solid Cr(C13H14)(CO)3 (C13H14 has SMILES C=CCC1C(C)=Cc2ccccc21), molecular crystal, space group P21/c, 4 formula units per primitive cell by rev-vdW-DF2 → mean Cr-C bond length 2.097 Å, shortest intermolecular C-C contact 3.21 Å, shortest intermolecular O-H contact 2.37 Å, shortest intermolecular C-H contact 2.69 Å